Computed values

β-Ga2O3 (C2/m), defect pair of C substituting for O and Zn substituting for Ga, charge: 0 e, spin: 1/2, sites: Ga (CN = 4, mean d(Ga–O) = 1.84 Å) and O (CN = 3, mean d(O–Ga) = 1.87 Å), approx. symmetry: C1 / PBEsol on HSE06 geometries / combined contribution of all carbon atoms to the net spin magnetisation: 0.58 electrons / combined contribution of all gallium atoms to the net spin magnetisation: 0.05 electrons / combined contribution of all oxygen atoms to the net spin magnetisation: 0.26 electrons / combined contribution of all zinc atoms to the net spin magnetisation: 0.11 electrons
4H-SiC, defect pair of F substituting for C and Ga substituting for Si, 4H crystal, complex on hexagonal (h) silicon and cubic (k) carbon sites, Q = +1, electron spin 1/2, roughly C1 geometry / PBEsol on HSE06 geometries (remark: this charge is never the stable one) / combined contribution of all carbon atoms to the net spin magnetisation: 0.24 electrons / combined contribution of all fluorine atoms to the net spin magnetisation: 0.11 electrons / combined contribution of all gallium atoms to the net spin magnetisation: 0.07 electrons / combined contribution of all silicon atoms to the net spin magnetisation: 0.58 electrons